Computed values

Calculations on a (001)-oriented surface of Ru2GeSi in Pmma with r2SCAN (remark: on (001), O next to Ge and Ru, H to Ru) yield a H2O dissociated-state energy with the fragments next to each other (r2SCAN meta-GGA) of 0.12 eV.
With r2SCAN, we obtain for a (001)-oriented surface of Ta2Mo2GaB4 in Immm (remark: on (001), O next to Mo, H to Ga and Mo) a H2O dissociated-state energy with the fragments next to each other (r2SCAN meta-GGA) of -0.97 eV.
Calculations on a (001)-oriented surface of Ta3Zn in P4/nmm with r2SCAN (remark: on (001), next to Ta and Zn) yield a H2O dissociated-state energy with the fragments next to each other (r2SCAN meta-GGA) of -1.61 eV.
With r2SCAN, we obtain for a (001)-oriented surface of TaNbC2 in P4/nmm (remark: on (001), O next to Ta, H to C) a H2O dissociated-state energy with the fragments next to each other (r2SCAN meta-GGA) of -0.50 eV.